When SbNbO4 (Cmc21) (-0.8% biaxial strain in the (001) plane) is calculated with HSE06 (remark: without LO-TO splitting), the highest-frequency Γ mode without LO–TO splitting is 918 cm⁻¹. We ran r2SCAN+rVV10 on PbClI (P3m1) and found that its cell length a is 4.461 Å, its lattice constant c is 6.292 Å, its density is 5.660 g/cm3, its average nearest-neighbour interatomic distance is 3.023 Å and its mean interatomic distance between iodine and its 3 nearest neighbouring atoms is 3.223 Å.